Computed values

amorphous SiO2 after drying, with 1.4 free OH/nm² and exposed, strained Si centers, Hf atom (bonded to 4 Cl, and to O of the surface) of intact adsorbed HfCl4, coverage = 0.69/nm2 / HSE06 ΔSCF on r2SCAN+rVV10 geometries (remark: its lab check passed, but had no case like this; one small patch, and a learned potential made the glass; the surface is metastable, as it has a lower form; its calibration, in a metal, may not carry over; at best metastable, as a reacted form is lower; less sure for a transition metal in a compound) / Hf 4f7/2 BE (vs. E_vac of the adsorbate-free surface, one-point calibration to experiment): 23.47 eV
amorphous HfO2 with 6.7 OH per nm², surface Hf atom (bonded to 7 O; 2.6 Å below the adsorbate-free surface's top heavy atom) beside intact adsorbed Zr(NMe2)4, coverage 0.84 per nm² / HSE06 ΔSCF on r2SCAN+rVV10 geometries (remark: its lab check passed, but had no case like this; one small patch, and a learned potential made the glass; its calibration, in a metal, may not carry over; at best metastable, as a reacted form is lower; a bond of the surface opens; less sure for a transition metal in a compound) / Hf 4f7/2 BE (vs. E_vac of the adsorbate-free surface, one-point calibration to experiment): 21.13 eV